Tl5PS4Br2 (Amm2) | r2SCAN+rVV10 | calculated spin-orbit-corrected direct band-gap energy 1.52 eV
CaPuCl6 (R-3) | r2SCAN+U | 6d-projected electron count per Pu site in the occupied bands 2.2 | 5f-projected electron count per Pu site in the occupied bands 4.8 | VBM-referenced center of mass of the occupied Pu 5f partial DOS -1.62 eV | 3p-projected electron count per Cl site in the occupied bands 5.4 | VBM-referenced center of mass of the occupied Cl 3p partial DOS -1.39 eV